* NaInSi in P4/nmm: PET-OMAD-S (machine-learned potential) shear modulus (Hill average) 13.57 GPa, Young's modulus (Hill average) 35.71 GPa, elastic constant C11 52.86 GPa, elastic constant C12 31.79 GPa, elastic constant C13 18.20 GPa, elastic constant C33 50.49 GPa
* RbLaTl2I6 in R3, rhombohedral: SevenNet-0 (machine-learned potential) shear modulus (Hill average) 1.26 GPa, Young's modulus (Hill average) 3.59 GPa, elastic constant C11 12.53 GPa, elastic constant C12 10.33 GPa, elastic constant C13 7.36 GPa, elastic constant C33 6.25 GPa
* antiperovskite Mg$_{3}$NBi: GAM shear modulus (Hill average) 44.96 GPa, Young's modulus (Hill average) 109.2 GPa, elastic constant C11 103.5 GPa, elastic constant C12 43.98 GPa, elastic constant C44 59.28 GPa, Poisson's ratio (Hill average) 0.215
* KRb2ScCl6 in R-3, rhombohedral: PET-OMat-S (machine-learned potential) shear modulus (Hill average) 2.87 GPa, Young's modulus (Hill average) 8.09 GPa, elastic constant C11 25.51 GPa, elastic constant C12 13.63 GPa, elastic constant C13 9.48 GPa, elastic constant C33 21.67 GPa
* ordered Hg$_{0.5}$Zn$_{0.5}$S in Pna2$_{1}$: PET-MAD-S 1.6 (machine-learned potential) shear modulus (Hill average) 21.76 GPa, Young's modulus (Hill average) 58.64 GPa, Poisson's ratio (Hill average) 0.348, longitudinal speed of sound in a polycrystal 3.918 km/s, transverse speed of sound in a polycrystal 1.894 km/s, elastic Debye temperature 224.2 K
* HfTi$_{2}$In in Pmmm: PET-MAD-S 1.6 (machine-learned potential) shear modulus (Hill average) 44.39 GPa, Young's modulus (Hill average) 115.2 GPa, Poisson's ratio (Hill average) 0.297, longitudinal speed of sound in a polycrystal 4.312 km/s, transverse speed of sound in a polycrystal 2.315 km/s, elastic Debye temperature 285.9 K
* Y$_{6}$Zn$_{3}$Al$_{2}$Ga in Immm: SevenNet-l3i5 (machine-learned potential) shear modulus (Hill average) 21.18 GPa, Young's modulus (Hill average) 57.24 GPa, highest zone-centre vibration of the computed cell 223.5 cm⁻¹, energy of mixing from Y2ZnAl and Y2ZnGa in the Fm-3m structure 1.190 meV/atom, Poisson's ratio (Hill average) 0.352, longitudinal speed of sound in a polycrystal 4.270 km/s
* Rh$_{2}$Au$_{3}$ in I4/mmm: PET-OMat-S (machine-learned potential) shear modulus (Hill average) 40.81 GPa, Young's modulus (Hill average) 113.3 GPa, elastic constant C11 217.7 GPa, elastic constant C12 138.1 GPa, elastic constant C13 155.2 GPa, elastic constant C33 189.1 GPa
* Rb$_{2}$BaMgSb$_{2}$ in P$\bar{4}$m2: PET-OMAD-S (machine-learned potential) shear modulus (Hill average) 7.31 GPa, Young's modulus (Hill average) 19.24 GPa, elastic constant C11 26.26 GPa, elastic constant C12 14.66 GPa, elastic constant C13 12.00 GPa, elastic constant C33 27.61 GPa
* ordered Cd$_{0.2}$Mg$_{0.2}$Zn$_{0.6}$S$_{0.4}$Te$_{0.6}$ in Cm: PBEsol shear modulus (Hill average) 21.21 GPa, Young's modulus (Hill average) 56.14 GPa, highest zone-centre vibration of the computed cell 331.7 cm⁻¹, energy of mixing from CdZn4S2Te3 and CdMg4S2Te3 in the Cm structure -25.97 meV/atom, Poisson's ratio (Hill average) 0.324, longitudinal speed of sound in a polycrystal 4.049 km/s
* Cd$_{2}$GeSe$_{4}$ in I$\bar{4}$2m: PBEsol shear modulus (Hill average) 13.19 GPa, Young's modulus (Hill average) 34.32 GPa, elastic constant C11 42.51 GPa, elastic constant C12 16.92 GPa, elastic constant C13 25.67 GPa
* ordered Cd$_{0.5}$Hg$_{0.25}$Zn$_{0.25}$S in P$\bar{4}$m2: PET-OMAD-S (machine-learned potential) shear modulus (Hill average) 19.62 GPa, Young's modulus (Hill average) 53.35 GPa, elastic constant C11 95.60 GPa, elastic constant C12 37.05 GPa, elastic constant C13 56.02 GPa, elastic constant C33 80.33 GPa
* MgZn2Cl6 in C2/m: rVV10 shear modulus (Hill average) 12.49 GPa, Young's modulus (Hill average) 32.49 GPa, Poisson's ratio (Hill average) 0.301
* LaAgSi in I-4m2: MACE-MPA-0 (machine-learned potential) shear modulus (Hill average) 29.51 GPa, Young's modulus (Hill average) 78.08 GPa, elastic constant C11 109.1 GPa, elastic constant C12 52.19 GPa, elastic constant C13 54.46 GPa, elastic constant C33 121.8 GPa
* TiN$_{2}$O$_{6}$F$_{2}$ in P$\bar{3}$: rVV10 shear modulus (Hill average) 29.47 GPa, Young's modulus (Hill average) 67.93 GPa, elastic constant C11 120.7 GPa, elastic constant C12 13.46 GPa, elastic constant C13 17.97 GPa
* CuAlSn$_{2}$O$_{6}$ in R3: rigid-ion Morse (force field) shear modulus (Hill average) 67.79 GPa, Young's modulus (Hill average) 178.7 GPa, elastic constant C11 310.7 GPa, elastic constant C12 107.5 GPa, elastic constant C13 86.21 GPa, elastic constant C33 293.2 GPa
* Mn$_{2}$FeSn in F$\bar{4}$3m: PET-OMat-S (machine-learned potential) shear modulus (Hill average) 54.00 GPa, Young's modulus (Hill average) 140.0 GPa, elastic constant C11 147.8 GPa, elastic constant C12 97.53 GPa, elastic constant C44 89.51 GPa, Poisson's ratio (Hill average) 0.296
* ordered Hg$_{0.75}$Zn$_{0.25}$Te in I$\bar{4}$2m: PET-MAD-S 1.6 (machine-learned potential) shear modulus (Hill average) 15.10 GPa, Young's modulus (Hill average) 40.38 GPa, elastic constant C11 53.13 GPa, elastic constant C12 35.41 GPa, elastic constant C13 35.85 GPa, elastic constant C33 52.16 GPa
* Ca2MgS3 in P-3m1: PET-OMAD-S (machine-learned potential) shear modulus (Hill average) 40.75 GPa, Young's modulus (Hill average) 100.8 GPa, elastic constant C11 114.6 GPa, elastic constant C12 36.82 GPa, elastic constant C13 39.69 GPa, elastic constant C33 113.8 GPa
* Y2ScInO in P4/mmm: MACE-MPA-0 (machine-learned potential) shear modulus (Hill average) 51.18 GPa, Young's modulus (Hill average) 125.7 GPa, elastic constant C11 132.8 GPa, elastic constant C12 32.53 GPa, elastic constant C13 57.63 GPa, elastic constant C33 137.2 GPa
* Nb$_{3}$V$_{3}$C$_{5}$N in P4/mmm: MACE-MPA-0 (machine-learned potential) shear modulus (Hill average) 157.0 GPa, Young's modulus (Hill average) 398.3 GPa, elastic constant C11 499.4 GPa, elastic constant C12 256.9 GPa, elastic constant C13 126.9 GPa, elastic constant C33 565.2 GPa
* LaLu$_{5}$Bi$_{2}$O$_{6}$ in Cm: MACE-MPA-0 (machine-learned potential) (remark: doubtful: it relaxed to a cell whose proportions differ from the given one's by over 8%) shear modulus (Hill average) 30.97 GPa, Young's modulus (Hill average) 83.26 GPa, highest zone-centre vibration of the computed cell 485.0 cm⁻¹, energy of mixing from La3BiO3 and Lu3BiO3 in the C2/m structure 16.20 meV/atom, Poisson's ratio (Hill average) 0.344, longitudinal speed of sound in a polycrystal 3.668 km/s
* Sr$_{2}$Zn$_{2}$O$_{2}$SeTe in P3m1: PET-OMat-S (machine-learned potential) shear modulus (Hill average) 23.92 GPa, Young's modulus (Hill average) 61.84 GPa, elastic constant C11 92.87 GPa, elastic constant C12 40.68 GPa, elastic constant C13 29.78 GPa, elastic constant C33 69.09 GPa
* Li$_{2}$PbF$_{6}$ (lithium hexafluoroplumbate) in P$\bar{3}$1m: SevenNet-0 (machine-learned potential) shear modulus (Hill average) 24.34 GPa, Young's modulus (Hill average) 60.94 GPa, elastic constant C11 71.13 GPa, elastic constant C12 24.14 GPa, elastic constant C13 26.75 GPa, elastic constant C33 71.32 GPa
* BaCaPdO4 in P2/m: MACE-MPA-0 (machine-learned potential) shear modulus (Hill average) 38.95 GPa, Young's modulus (Hill average) 100.2 GPa, highest zone-centre vibration of the computed cell 466.2 cm⁻¹, energy of mixing from Ba2PdO4 and Ca2PdO4 in the Cmmm structure 5.001 meV/atom, Poisson's ratio (Hill average) 0.286, longitudinal speed of sound in a polycrystal 5.184 km/s
* Y$_{2}$ScRh$_{3}$Ni$_{6}$ in C2/m: PET-OMat-S (machine-learned potential) shear modulus (Hill average) 55.04 GPa, Young's modulus (Hill average) 145.6 GPa, highest zone-centre vibration of the computed cell 259.0 cm⁻¹, energy of mixing from ScRhNi2 and YRhNi2 in the P4/mmm structure 6.112 meV/atom, Poisson's ratio (Hill average) 0.322, longitudinal speed of sound in a polycrystal 5.001 km/s
* K2PI5 in I4mm: SevenNet-l3i5 (machine-learned potential) shear modulus (Hill average) 4.56 GPa, Young's modulus (Hill average) 11.77 GPa, elastic constant C11 17.05 GPa, elastic constant C12 4.95 GPa, elastic constant C13 6.59 GPa, elastic constant C33 14.08 GPa
* ordered K$_{0.25}$Na$_{0.25}$Li$_{0.5}$BeSb$_{0.5}$P$_{0.5}$ in Cm: PBEsol shear modulus (Hill average) 26.34 GPa, Young's modulus (Hill average) 65.84 GPa, highest zone-centre vibration of the computed cell 613.9 cm⁻¹, Poisson's ratio (Hill average) 0.250, longitudinal speed of sound in a polycrystal 4.991 km/s, transverse speed of sound in a polycrystal 2.882 km/s
* KRb2TlCl6 in R-3: SG4 shear modulus (Hill average) 4.58 GPa, Young's modulus (Hill average) 12.32 GPa, Poisson's ratio (Hill average) 0.344, longitudinal speed of sound in a polycrystal 2.482 km/s, transverse speed of sound in a polycrystal 1.210 km/s
* CuAuSn$_{8}$ in C222: SevenNet-l3i5 (machine-learned potential) shear modulus (Hill average) 8.16 GPa, Young's modulus (Hill average) 23.18 GPa, Poisson's ratio (Hill average) 0.419, longitudinal speed of sound in a polycrystal 2.731 km/s, transverse speed of sound in a polycrystal 1.017 km/s, elastic Debye temperature 116.8 K
* RuPdSi$_{2}$ in Pmc2$_{1}$: PET-OMat-S (machine-learned potential) shear modulus (Hill average) 92.30 GPa, Young's modulus (Hill average) 236.7 GPa, Poisson's ratio (Hill average) 0.282, longitudinal speed of sound in a polycrystal 6.288 km/s, transverse speed of sound in a polycrystal 3.463 km/s, elastic Debye temperature 474.3 K
* MgAgCu in P4/nmm: PET-MAD-S 1.6 (machine-learned potential) shear modulus (Hill average) 29.32 GPa, Young's modulus (Hill average) 77.60 GPa, elastic constant C11 94.01 GPa, elastic constant C12 66.20 GPa, elastic constant C13 66.71 GPa, elastic constant C33 76.82 GPa